Formula, Symmetry, Method, Result
LiSr2Co2N3, C2/c, r²SCAN shifted to the HSE06 gap, refractive index at 589 nm (at 41° from c) 2.92; refractive index at 589 nm (along b) 3.66; refractive index at 589 nm (at 38° from a) 4.34
Sr₆Bi₂AsP, P2₁/c, r²SCAN+rVV10 shifted to the HSE06 gap, refractive index at 589 nm (nearly perpendicular to the ab plane) 3.77; refractive index at 589 nm (along b) 3.95; refractive index at 589 nm (at 9° from a) 3.95
LaYTe₃, Cmcm, r²SCAN+rVV10 shifted to the HSE06 gap, refractive index at 589 nm (along a) 3.53; refractive index at 589 nm (along b) 3.40; refractive index at 589 nm (along c) 3.42
LiVF₄, P2/c, r²SCAN+U shifted to the HSE06 gap, refractive index at 589 nm (at 42° from a) 1.49; refractive index at 589 nm (along b) 1.56; refractive index at 589 nm (at 44° from c) 1.58
NaScCrCl₆, C2/c, r²SCAN+U+rVV10 shifted to the HSE06 gap, refractive index at 589 nm (at 34° from c) 1.75; refractive index at 589 nm (at 36° from a) 1.80; refractive index at 589 nm (along b) 1.82
Ge₃Te₂Se, P3m1, r²SCAN+rVV10 shifted to the HSE06 gap, refractive index at 589 nm (across c) 5.74; refractive index at 589 nm (along c) 6.18
C₁₆H₁₂K₂O₆, P2₁/c, r²SCAN+rVV10 shifted to the HSE06 gap, refractive index at 589 nm (along b) 1.60; refractive index at 589 nm (at 30° from c) 1.79; refractive index at 589 nm (at 12° from a) 1.91
BaCrP₂O₇, P1̄, r²SCAN+U shifted to the HSE06 gap, refractive index at 589 nm (at 13° from b) 1.67; refractive index at 589 nm (at 23° from c) 1.68; refractive index at 589 nm (at 20° from a) 1.69
CaMo₂O₂(PO₄)₂, C2/c, r²SCAN+U shifted to the HSE06 gap, refractive index at 589 nm (at 3° from a) 1.87; refractive index at 589 nm (along b) 1.49; refractive index at 589 nm (nearly perpendicular to the ab plane) 1.92
Na2TiSe3, P21/m, r²SCAN shifted to the HSE06 gap, refractive index at 589 nm (at 28° from c) 3.10; refractive index at 589 nm (along b) 3.73; refractive index at 589 nm (at 32° from a) 3.49
Li₃Gd(BO₃)₂, P2₁/c, r²SCAN shifted to the HSE06 gap, refractive index at 589 nm (along b) 1.63; refractive index at 589 nm (at 51° from c) 1.66; refractive index at 589 nm (at 24° from a) 1.67
TbInSnCl₆, P312, r²SCAN+rVV10 shifted to the HSE06 gap, refractive index at 589 nm (across c) 2.04; refractive index at 589 nm (along c) 1.99